Q: What does r2SCAN on HSE06 geometries give for Y on Hf's site next to interstitial Cu in monoclinic HfO2 in P21/c (charge -1, spin 1/2, about C1 symmetry) (remark: this charge is never the stable one)?
A: The total net spin on copper atoms is 0.27 electrons, the total net spin on hafnium atoms is 0.36 electrons, the total net spin on oxygen atoms is 0.37 electrons and the total net spin on yttrium atoms is 0.00 electrons.